Calculated properties

[rev-vdW-DF2] stack of two α-In₂Se₃-type In₂S₃ quintuple layers in the AcBbA BcCaB configuration with their tetrahedrally coordinated sides toward the van der Waals gap, sites lettered from the bottom, anions in capitals, doped by two symmetric gates, carriers at 300 K, atoms held fixed, steps are vacuum above minus below, each extrapolated to the plane midway between the outermost atoms (remark: the same calculation in r2SCAN+rVV10 missed its lab check): potential step at an electron density of 3×10¹³ cm⁻² = -2.5 mV
[PBEsol (partly with r2SCAN force constants) + T-matrix and Boltzmann transport] zinc-blende boron phosphide, C interstitial defect, charge +1, 1 unpaired electron, no free-carrier scattering (remark: the same calculation in r2SCAN missed its lab check on dopants that give free carriers; leaves out scattering by the defect's spin or reorientation; from a small supercell, whose images affect the defect strongly): critical defect density nc for a 10% loss of lattice thermal conductivity (LTC) at 300 K = 2.3e+18 per cm³, critical defect density nc for a 50% loss of lattice thermal conductivity (LTC) at 300 K = 4e+19 per cm³
[rev-vdW-DF2] CdCl2-type nickel chloride [R-3m] (remark: not checked against measurements; open d shells are described poorly without a U): harmonic-phonon reaction enthalpy for formation from solid Ni and Cl₂ gas (298 K, 1 bar) = -0.763 eV atom⁻¹
[rev-vdW-DF2//r2SCAN+rVV10] chlorinated m-HfO₂(-111) with 9.2 Cl/nm², reaction HfI2* + 2 Cl* → Hf vacancy + HfCl2I2(g) at a top Hf atom (originally bonded to 4 O and 3 Cl), 1.31 nm² cell (remark: not checked against measurements; includes the strain of a crowded layer; may include a rearrangement of the surface): etch product desorption energy = 1.12 eV
[scalar-relativistic r2SCAN] Cl + Cd system (two neutral atoms in free space), lowest electronic state found, spin-unrestricted: net number of unpaired electrons at 1.3 Å = 1, net number of unpaired electrons at 1.4 Å = 1, net number of unpaired electrons at 1.5 Å = 1, net number of unpaired electrons at 1.6 Å = 1, net number of unpaired electrons at 1.8 Å = 1, net number of unpaired electrons at 2 Å = 1
[scalar-relativistic MP2] He + Sc system (two neutral atoms in free space), lowest electronic state found, relative to the separate atoms (remark: not checked against measurements): interatomic potential at 2 Å = 0.663 eV, interatomic potential at 2.2 Å = 0.487 eV, interatomic potential at 2.4 Å = 0.361 eV, interatomic potential at 2.6 Å = 0.261 eV, interatomic potential at 2.8 Å = 0.183 eV, interatomic potential at 3 Å = 0.124 eV
[harmonic transition-state theory on RPBE//rev-vdW-DF2] elementary step OSiO* + * → SiO* + O* on TaSi₂(10-12) with Si termination (remark: the surface itself rearranges): 300 °C reverse rate constant per site at unit coverages, log10(k/s⁻¹) = 6.2
[hybrid DFT (HSE06)] Ag₂ScAl [Fm-3m], r2SCAN structure: product of bulk resistivity and electron mean free path, ρ₀λ, for constant mean free path = 14.8 ×10⁻¹⁶ Ω m²
[ωB97X-D3(BJ)] gas-phase oxidative addition IrCp(CO) + SiH2Cl2 → Ir(SiH2Cl)CpCl(CO): entropy change from separated reactants to the triplet-path TS at 298 K and 1 bar = -180.0 J/(mol K), ΔZPVE from separated reactants to the transition state on the triplet PES = 0.8 kJ mol⁻¹
[scalar-relativistic r2SCAN] C + Pb system (two neutral atoms in free space), lowest electronic state found, spin-unrestricted: expectation value of the total spin-squared operator S² at r = 0.5 Å = 0.00, expectation value of the total spin-squared operator S² at r = 0.6 Å = 0.00, expectation value of the total spin-squared operator S² at r = 0.7 Å = 0.00, expectation value of the total spin-squared operator S² at r = 0.8 Å = 0.00, expectation value of the total spin-squared operator S² at r = 0.9 Å = 0.00, expectation value of the total spin-squared operator S² at r = 1 Å = 0.00
[r2SCAN+rVV10] GeBr₄ adsorbed on hydroxylated α-cristobalite SiO₂(101) with 4.9 single Si–OH groups per nm², coverage 0.61 per nm², intact (remark: this method missed its lab check): E_ads (negative for stable adsorption) = -0.52 eV
[PBE0-D3(BJ)//ωB97X-D3(BJ)] the gas-phase ligand exchange Ni(CH2CHCH2)Cp + Al(CH3)2Cl → NiCpCl + Al(CH2CHCH2)(CH3)2 (remark: not checked against measurements; spin-contaminated): enthalpy change at 298 K from the separated reactants to the singlet activated complex of step 1 of 2 = 4.5 kJ mol⁻¹
[r2SCAN-D4//PBE0-D3(BJ)] gas-phase reaction Ir(thd)(chd) → Ir(thd) + chd, chd: 1,3-cyclohexadiene, thd: 2,2,6,6-tetramethyl-3,5-heptanedionato (remark: not checked against measurements): BDE at 298 K = 412.8 kJ mol⁻¹
[r2SCAN+rVV10] bare monoclinic ZrO2(-111), ligand transfer O* + SO2Cl2 → O-SO2Cl* + Cl*, which hands Cl to a top Zr atom (originally bonded to 6 O), 1.33 nm² cell: r(Cl-Zr) at the TS, bond formed = 2.94 Å, r(S-O) at the TS, bond formed = 2.26 Å, r(S-Cl) at the TS, bond broken = 2.12 Å, ν_imag of the transition state (lower bound) = 147 1/cm
[r2SCAN ΔSCF on r2SCAN+rVV10 geometries] adsorbate-free Cu (111) facet, Cl atom (bonded to 3 Cu of the surface) of the adsorbed product of the step HfCl4 → HfCl3* + Cl*, coverage 1.14 per nm² (remark: not checked against measurements; the product may have lower forms): BE(Cl 2p3/2) + Φ(adsorbate-free surface) − BE(Cl 2p3/2, Cl bonded to Hf in HfCl₄ gas) = -2.97 eV, ΔBE_initial(Cl 2p3/2) vs. Cl bonded to Hf in HfCl₄(g), with Φ of the adsorbate-free surface added = 0.00 eV, final-state effect on the Cl 2p3/2 core-electron binding energy shift from Cl bonded to Hf in gaseous HfCl₄, with energy scales aligned by adding the adsorbate-free surface's work function = -2.97 eV
[PBE0-D3(BJ) on r2SCAN+rVV10 geometries] BPSG with an atomic ratio B:P:Si = 3:2:14 (modeled as Si₂₈B₆P₄O₇₅), reaction Si-O + H2O → Si-OH + H-O of one molecule with one Si-O bond, at one 1.64 Å bond picked as typical, with the attacked Si bonded to 4 O, and the leaving O to 2 Si at an angle of 128° to the bond (remark: the glass is a bond-switching model; a higher saddle may lie on the way): calculated Eg(Γ) at the transition state = 7.72 eV
[r2SCAN+rVV10//rev-vdW-DF2] CH₃CCH(ads) on HfN(100) with Hf/N termination (remark: the same calculation in rev-vdW-DF2 missed its lab check on binding energies; the program warned about an electronic state): harmonic free energy of adsorption at 10 Pa and 200 °C = -0.88 eV, harmonic free energy of adsorption at 10 Pa and 300 °C = -0.63 eV, harmonic free energy of adsorption at 10 Pa and 400 °C = -0.38 eV
[transition-state theory on ωB97M-V//r2SCAN+rVV10] hydrogen-passivated Si₀.₅Ge₀.₅(100)-(2×1) surface with a single H on every dimer atom, reaction BuSH → SBu* + H* (by S-H scission, opening one of the surface's Si-Ge bonds; BuSH = butanethiol), 1.22 nm² cell, gas at 10 Pa (remark: r2SCAN+rVV10 missed its lab check on sticking probabilities; a higher saddle may lie on the way; one random arrangement of the alloy; the product can fall back, so it assumes a further step that takes 1 s; the saddle covers only part of the step): log₁₀ of the net reaction rate per surface site (s⁻¹) at 150 °C, side reactions ignored = -11.4, log₁₀ of the net reaction rate per surface site (s⁻¹) at 250 °C, side reactions ignored = -9.4, log₁₀ of the net reaction rate per surface site (s⁻¹) at 350 °C, side reactions ignored = -8.1, log₁₀ of the net reaction rate per surface site (s⁻¹) at 450 °C, side reactions ignored = -8.3
[r2SCAN+rVV10] AlMe2(OiPr) adsorbed on TiN(111), with a full layer of O in the places of the next N, and H on one O in three, coverage 1.08 per nm², intact (remark: not checked against measurements; an idealized termination; counts from the monomer, though the vapour can be largely dimers; at best metastable, as a reacted form is lower in r2SCAN+rVV10): E_ads (negative for stable adsorption) = -0.71 eV
[PBE0-D3(BJ)//ωB97X-D3(BJ)] gas-phase ion-pair formation e⁻ + AlMe3(PH3) → AlMe3⁻ + PH3⁺ + e⁻ (remark: not checked against measurements): 0 K thermochemical threshold energy = 10.19 eV
[hybrid DFT (HSE06)] N_O in a-InGaZnO₄, at an O site originally bonded to Ga at 1.83 Å, In at 2.11 Å, In at 2.18 Å, In at 2.27 Å, Fermi level at the conduction band minimum, against ½N2 and ½O2 (remark: a learned potential made the glass; not checked against measurements, and a related check on crystals missed; one site in one model): energy required to form the defect in charge state +1 = 5.69 eV, energy required to form the defect in charge state -1 = 3.86 eV
[r2SCAN+rVV10] Ca substituting for Al at the 180° domain wall on (10-10) in wurtzite AlN, the zigzag inversion boundary IDB*, charge -1, one defect per 185 Å² of wall (remark: not checked against measurements; uncorrected for its images' field, which can attract the wall): defect–domain-wall binding energy (positive = attractive) = 0.146 eV, abs(E_domain 1 − E_domain 2) of the defect = 0.000 eV
[DFT (r2SCAN)] amorphous In-Zn oxide (In:Zn = 2:1), In atom (bonded to 5 O; to 6 O without the defect; 2.25 Å from the defect) at an O vacancy (charge 0; the missing O was bonded to 3 In; nearest metals In at 1.6 Å, In at 2.0 Å, In at 2.3 Å, In at 3.6 Å and In at 3.6 Å) (remark: such values missed their lab check, which had only other elements; a learned potential made the glass; it may ionize in a larger cell): ¹¹⁵In quadrupolar coupling constant C_Q = 181 MHz, η (EFG) = 0.30
[RPBE//r2SCAN+rVV10] 4H-SiC(0001) surface with one OH on every topmost Si atom, after substitution of Cl for 1.0 OH per nm², reaction OH(surface) + HCl(g) → Cl(surface) + H2O(g), 0.98 nm² cell (remark: r2SCAN+rVV10 missed its lab check on metals; on the hexagonally stacked one of this polytype's two terraces; the starting surface has a lower form): ΔEr averaged over coverage from 0 to this value = 0.48 eV